Simulation summary

GdPtZn [Pnma] | PBE+U | net moment 0.00 μB per atom
LaFeAl₂O₆ [P4/mmm] | MACE-MPA-0 (machine-learned potential) | lowest optical phonon at the zone centre (negative if imaginary) -237.5 cm⁻¹